Computed values

formula & symmetry & system & method & remark & defect formation enthalpy ΔH$_f$ [eV] \\
\hline
Ti$_4$AlSiC$_2$ & P$\bar{6}$m2 & $\mathrm{C_{i}}^{0}$, 32-atom cell, chemical potentials of the pure elements & DFT-HSE06 & doubtful: it includes the strain energy of another functional's geometry & 1.54 \\
potassium gold iodide (KAuI$_4$) & P2$_1$/c & $\mathrm{V_{K}}^{0}$, 24-atom cell, chemical potentials of the pure elements & DFT-r2SCAN & - & 4.19 \\
TiTaRuCo5 & Pmm2 & neutral Ti vacancy, 32-atom cell, from the pure elements & r2SCAN+rVV10 & doubtful: it includes the strain energy of another functional's geometry & 1.48 \\
lanthanum rhodium gold arsenide (La$_2$Rh$_4$AuAs$_3$) & P$\bar{4}$m2 & $\mathrm{V_{As}}^{0}$ (4-fold site), 30-atom cell, chemical potentials of the pure elements & DFT-HSE06 & doubtful: it includes the strain energy of another functional's geometry & 2.11 \\
aluminum carbide (Al$_2$C) & P6$_3$/mmc & $\mathrm{Al_{C}}^{0}$, in the carbon-rich limit, using a cell of 54 atoms & DFT-HSE06 & doubtful: it includes the strain energy of another functional's geometry & 6.65 \\
Gd3BiO7 & Cmcm & neutral Gd vacancy (8-fold site), 44-atom cell, from the pure elements & DFT-PBEsol & - & 12.49 \\
Mg6Ag5Sn & C2/m & neutral Mg vacancy (14-fold site), 24-atom cell, from the pure elements & DFT (LDA) & doubtful: it includes the strain energy of another functional's geometry & 1.48 \\
scandium indium oxide (Sc$_3$InO$_2$) & Pmmn & $\mathrm{In_{Sc}}^{0}$ (12-fold site), 24-atom cell, chemical potentials of the pure elements & DFT-r2SCAN & - & 2.64 \\
SnSi6 & C2/m & neutral Si interstitial, 42-atom cell, Sn-rich & vdW-DF-cx & doubtful: it includes the strain energy of another functional's geometry & 3.03 \\
Cd4HgZn3Se8 & Cm & neutral Cd-on-Zn antisite (site 1 of 3), 32-atom cell, from the pure elements & DFT-HSE06 & doubtful: it includes the strain energy of another functional's geometry & 0.23 \\
cesium hydride (CsH) & P$\bar{6}$m2 & $\mathrm{V_{H}}^{0}$, in the cesium-rich limit, using a cell of 36 atoms & DFT-PBEsol & - & 0.44 \\
Pd5Au2Sb & C2/m & neutral Sb vacancy, 32-atom cell, from the pure elements & TM & doubtful: it includes the strain energy of another functional's geometry & 3.86 \\
Ga4PAs2Sb & Pm & neutral Sb-on-As antisite (site 1 of 2), 32-atom cell, from the pure elements & DFT-HSE06 & doubtful: it includes the strain energy of another functional's geometry & 0.63 \\
In3Ga5N8 & Cm & neutral Ga vacancy (site 3 of 3), 32-atom cell, from the pure elements & r2SCAN+rVV10 & doubtful: it includes the strain energy of another functional's geometry & 7.45 \\
Ba$_2$AuO$_2$I & R$\bar{3}$m & $\mathrm{I_{Au}}^{0}$, 24-atom cell, chemical potentials of the pure elements & DFT (LDA) & doubtful: it includes the strain energy of another functional's geometry & -1.19 \\
Au-Ag-Zn compound Au$_5$Ag$_2$Zn$_5$ & C2/m & $\mathrm{Zn_{Au}}^{0}$ (next to 2 Ag, 3 Au and 7 Zn), 36-atom cell, chemical potentials of the pure elements & optB88-vdW & doubtful: it includes the strain energy of another functional's geometry & 0.27 \\
zirconium vanadium fluoride (ZrVF$_6$) & I4/mmm & $\mathrm{v_{Zr}}^{0}$, 32-atom cell, chemical potentials of the pure elements & DFT-r2SCAN & doubtful & 9.71 \\
Rh-Ni compound Rh$_4$Ni & I4/mmm & $\mathrm{C_{i}}^{0}$, in the rhodium-rich limit, using a cell of 25 atoms & DFT-HSE06 & doubtful: it includes the strain energy of another functional's geometry & 0.50 \\
TiCoAl & I4mm & neutral Al vacancy, 27-atom cell, from the pure elements & DFT-HSE06 & doubtful: it includes the strain energy of another functional's geometry & 2.90 \\
calcium copper arsenide (CaCuAs) & P$\bar{6}$m2 & $\mathrm{O_{i}}^{0}$, 24-atom cell, chemical potentials of the pure elements & r2SCAN+D3(BJ) & - & -3.02 \\
MoVS$_3$Se & Pmm2 & $\mathrm{v_{S}}^{0}$ (site 2 of 3), 24-atom cell, chemical potentials of the pure elements & mBEEF & doubtful: it includes the strain energy of another functional's geometry & 1.87 \\
Sr-Au-Ag compound SrAu$_3$Ag$_2$ & P6/mmm & $\mathrm{V_{Au}}^{0}$, 36-atom cell, chemical potentials of the pure elements & DFT-HSE06 & doubtful: it includes the strain energy of another functional's geometry & 0.96 \\
strontium iridium zinc oxide (SrIrZnO$_5$) & C2/c & $\mathrm{V_{O}}^{0}$ (site 2 of 3), 32-atom cell, chemical potentials of the pure elements & DFT-r2SCAN & doubtful: the cells may be in different spin or electronic states, so their differences needn't come from the stated change & 2.47 \\
Hf-Rh-Zn compound HfRh$_2$Zn & Fm$\bar{3}$m & $\mathrm{V_{Zn}}^{0}$, 32-atom cell, chemical potentials of the pure elements & DFT-PBEsol & - & 2.55 \\
Ca2Pt2Ge & Fdd2 & neutral Ge-on-Pt antisite, 30-atom cell, from the pure elements & r2SCAN-L & doubtful: it includes the strain energy of another functional's geometry & 1.42 \\
Hf$_2$Sn$_2$S$_3$Se$_5$ & P3m1 & $\mathrm{Hf_{i}}^{0}$, 36-atom cell, chemical potentials of the pure elements & DFT (LDA) & doubtful: it includes the strain energy of another functional's geometry & -2.79 \\
Ir-Pt-Al compound Ir$_3$PtAl$_4$ & P4/mmm & $\mathrm{H_{i}}^{0}$, 32-atom cell, chemical potentials of the pure elements & SCAN & doubtful: it includes the strain energy of another functional's geometry & 1.37 \\
La-Ta-Sn compound LaTa$_6$Sn$_6$ & P6/mmm & $\mathrm{La_{i}}^{0}$, 26-atom cell, chemical potentials of the pure elements & DFT-r2SCAN & - & 2.76 \\
AgGa3Al & P63mc & neutral Ga vacancy (next to 3 Ag and 9 Ga), 40-atom cell, from the pure elements & r2SCAN+D4 & doubtful & 0.33 \\
Mg-Zn compound Mg$_7$Zn & P$\bar{6}$m2 & $\mathrm{Mg_{Zn}}^{0}$, in the zinc-rich limit, using a cell of 48 atoms & SCAN+rVV10 & doubtful: it includes the strain energy of another functional's geometry & 0.13 \\
Hg$_2$SSe & P3m1 & $\mathrm{V_{Hg}}^{0}$ (next to 3 S and 1 Se), 36-atom cell, chemical potentials of the pure elements & DFT-r2SCAN & - & 2.21 \\
barium manganese tungsten oxide (BaMnWO$_6$) & P312 & $\mathrm{He_{i}}^{0}$, 27-atom cell, chemical potentials of the pure elements & DFT-r2SCAN & - & 0.37 \\